FeMn5N2 (space group No. 65) by DFT-r2SCAN => density 6.37 g/cm³, energy above competing phases 42 meV/atom, cohesive energy 4.13 eV/atom, states at Fermi level 0.30 per eV per atom
In2Ni3O12Rh3 (space group No. 146) by DFT-r2SCAN => density 7.13 g/cm³, cohesive energy 4.61 eV/atom, states at Fermi level 0.407 per eV per atom
Mg2SnTe3 (space group No. 194) by r²SCAN+rVV10 => density 5.38 g/cm³, energy above competing phases 57 meV/atom, cohesive energy 3.16 eV/atom
SnAs2O5 (space group Pbcn) by DFT-r2SCAN => density 5.22 g/cm³, energy above competing phases 84 meV/atom, cohesive energy 4.31 eV/atom
AlAs4LiSi2 (space group No. 33) by DFT-r2SCAN => density 3.72 g/cm³, cohesive energy 3.61 eV/atom
MgN3Y3 (space group No. 123) by DFT-r2SCAN => density 5.01 g/cm³, cohesive energy 5.66 eV/atom, states at Fermi level 0.115 per eV per atom
Ba2P (space group No. 225) by r²SCAN+rVV10 => density 4.55 g/cm³, cohesive energy 3.71 eV/atom, states at Fermi level 0.816 per eV per atom
CaSn3Te4 (space group No. 217) by DFT-r2SCAN => density 5.75 g/cm³, energy above competing phases 26 meV/atom, cohesive energy 3.26 eV/atom